{"compound": "hawleyite (cadmium sulphide)", "system": "interstitial tantalum atom", "method": "r2SCAN", "remark": "this charge state isn't settled", "distance from the Ta atom to its nearest neighbour, S (charge +3) [Å]": 2.29}
{"compound": "3R-molybdenum disulphide", "space_group": "R3m, no. 160", "system": "interstitial tantalum atom", "method": "r²SCAN+rVV10", "remark": "this charge state isn't settled", "distance from the Ta atom to its nearest neighbour, S (charge +2) [Å]": 2.38}
{"compound": "tantalum substituting for molybdenum in a free-standing 2H Janus MoSSe single layer", "method": "HSE06", "remark": "such sites, shapes and spins missed their lab check", "distance from the Ta atom to its nearest neighbour, S (charge -1) [Å]": 2.43, "Bader charge of the Ta atom (charge -1) [e]": 1.78}
{"compound": "2H-tungsten disulfide", "space_group": "P6₃/mmc, no. 194", "system": "tantalum on the tungsten site", "method": "DD-RSH-CAM", "distance from the Ta atom to its nearest neighbour, S (charge 0) [Å]": 2.42, "displacement of the Ta atom from the lattice site (charge 0) [Å]": 0.01, "distance from the Ta atom to its nearest neighbour, S (charge -1) [Å]": 2.43, "displacement of the Ta atom from the lattice site (charge -1) [Å]": 0.02}